Computed values

Task: estimate the a search for surface states (r2SCAN) result for Al<sub>2</sub>GaInTe<sub>6</sub> [P1].
Answer: calculated energy gap at the crystal face 1.01 eV

Q: What does a search for surface states (r2SCAN+rVV10) give for Be<sub>3</sub>Se<sub>4</sub>Zn [Amm2] (face: (1 2 4))?
A: The calculated energy gap at the crystal face is 2.56 eV.